Computed values

| formula | space group | case | observed | functional | remark | result |
|---|---|---|---|---|---|---|
| Mg3Te2S | Cc | - | - | PBEsol | - | shear sound speed (polycrystalline) 1.984 km/s; Debye temperature (elastic) 215.8 K |
| KNbO3 | P4mm | +1% uniaxial strain along [001] | - | HLE16 | - | calculated direct gap E_g,dir 2.427 eV |
| tetragonal Mg₃AgCu₂ | P4/mmm, #123 | - | - | r2SCAN | - | ab-plane electron-phonon resistivity at 300 K 4.140 μΩ·cm; phonon-limited electrical resistivity ρ_c at 300 K 4.568 μΩ·cm; electron-phonon coupling parameter 0.253; average distance an electron travels between collisions at 300 K 22.30 nm |
| PbCd3Se2Te2 | Amm2 | - | - | HSE06 | doubtful: it includes the strain energy of another functional's geometry | enthalpy of formation -0.58 eV per atom |
| tetragonal ordered BeSe₀.₅Te₀.₅ | I4̄2d, #122 | - | - | PBEsol | - | enthalpy of formation -0.55 eV per atom |
| trigonal TlSiTe₃ | P3̄1m, #162 | - | - | rVV10 | - | elastic constant C33 40.30 GPa; elastic constant C44 5.75 GPa; ν_VRH 0.357 |
| orthorhombic ScRhPtPd | Pmmm, #47 | - | - | r2SCAN | - | enthalpy of formation -0.86 eV per atom |
| AlB2-type manganese diboride | P6/mmm, #191 | +1.12% shear strain between [0001] and [11-20] | unstrained MnB2 (P6/mmm): ordered moment 2.6 μB (for Mn, 77 K) | HSE06 | doubtful: the result may have an error that comes from the set-up or the analysis | largest local magnetic moment (spin contribution) 3.611 Bohr magnetons |